Computed values

Crystal; Space group; System; Method; Remark; ¹¹⁵In isotropic hyperfine constant [MHz]; Anisotropic ¹¹⁵In hyperfine interaction constant b (A∥ = a + 2b) [MHz]
ZnGaInO4; P2/m; Mg–O complex (Mg_Zn–O_i), Ga and Zn ordered in rows, charge +1, spin 1/2, about Cs symmetry, nucleus: In with 5 O at 2.07 to 2.20 Å, 2.59 Å from the atom with the most spin; r2SCAN on HSE06 geometries; the isotropic part lacks core polarization; -12.2; -1.08
bixbyite In2O3; Ia-3; O self-interstitial, charge +1, spin 1/2, about C1 symmetry, nucleus: In with 6 O at 2.08 to 2.26 Å, 2.18 Å from the atom with the most spin; HSE06 hybrid DFT; the isotropic part lacks core polarization; -37.0; -1.02
zincblende InP; -; vacancy–vacancy complex (V_In–V_P), charge +1, spin 1/2, about Cs symmetry, nucleus: In with 4 P at 2.53 to 2.58 Å, 2.55 Å from the atom with the most spin, mean of 2 alike; PBEsol on HSE06 geometries; the isotropic part lacks core polarization; -73.5; 4.24